a photodiode's simulation (drift-diffusion, with HSE06's gap and AMSET on r2SCAN's bands) gives potassium lithium oxide (KLiO) in P4/nmm, tetragonal (wavelength: 193, thickness: 1000, diameter: 30, bias: 2, gap: HSE06, bands: semilocal) a PD bandwidth of 6.57 GHz, a QE (λ = 193 nm) of 100 %, an efficiency-bandwidth product of 6.57 GHz and a saturation current density J_sat of 704.7 A/cm². a photodiode's simulation (drift-diffusion, with HSE06's gap and AMSET on r2SCAN's bands) predicts that PdRb2Cs2Te2Cl2 in Cmmm, orthorhombic (wavelength: 450, thickness: 1000, diameter: 30, bias: 2, gap: HSE06, bands: semilocal) has a PD bandwidth of 1.13 GHz, a QE (λ = 450 nm) of 100 %, an efficiency-bandwidth product of 1.13 GHz and a saturation current density J_sat of 60.4 A/cm².